* BiGaSnTe (R3m, No. 160), Si_Sn, 1 in every 7 substituted: r²SCAN+D3(BJ) mean density of states in a window of roughly ±0.4 eV centred on EF 0.070 states/eV per atom
* VIrAl2 (Fm-3m): LDA mean density of states in a window of roughly ±0.4 eV centred on EF 0.655 states/eV per atom, spin polarisation near the Fermi level 63.88 %, maximum atom-resolved spin moment 2.047 μ_B
* In3Ga3N4As2 (P3m1, No. 156), Si_Ga (site 2 of 3), 1 in every 9 substituted: HSE06 mean density of states in a window of roughly ±0.4 eV centred on EF 0.105 states/eV per atom
* La4GeP2 (Cmcm, No. 63): HSEsol mean density of states in a window of roughly ±0.4 eV centred on EF 0.551 states/eV per atom
* YPd5Ga (P4/mmm, No. 123), Al_Ga, 1 in every 4 substituted: r²SCAN mean density of states in a window of roughly ±0.4 eV centred on EF 0.351 states/eV per atom
* SiSn (Fmmm, No. 69): mBEEF mean density of states in a window of roughly ±0.4 eV centred on EF 0.083 states/eV per atom
* Zr3CN2 (P-6m2), P substituting for N (site 1 of 2), 1 in 12: BEEF-vdW (remark: doubtful: the average over energy may be far from the value at the Fermi level itself, and can even change the other way) mean density of states in a window of roughly ±0.4 eV centred on EF 0.283 states/eV per atom
* Pd9Au2Ag (P4/mmm, No. 123), In_Au, 25% In-doped: r²SCAN mean density of states in a window of roughly ±0.4 eV centred on EF 0.958 states/eV per atom
* CuCo2Te4 (I41/amd), Br substituting for Te, 1 in 16: vdW-DF-cx mean density of states in a window of roughly ±0.4 eV centred on EF 0.523 states/eV per atom
* SrAgAl5Ga (P4mm): PBEsol mean density of states in a window of roughly ±0.4 eV centred on EF 0.265 states/eV per atom, shear modulus (VRH average) 32.50 GPa, Hill Young's modulus EH 84.12 GPa, highest Gamma-point phonon wavenumber of the calculated cell 353.4 cm-1, mixing energy relative to SrAgAl6 and SrAgGa6 in the P4/mmm structure -41.68 meV/atom, ν_VRH 0.294
* Sc3CoIn (P63/mmc, No. 194), Fe_Co, 1 in every 6 substituted: r²SCAN+rVV10 mean density of states in a window of roughly ±0.4 eV centred on EF 0.789 states/eV per atom
* B11 TiAu, Na_Ti, 1 in every 16 substituted: GAM mean density of states in a window of roughly ±0.4 eV centred on EF 0.718 states/eV per atom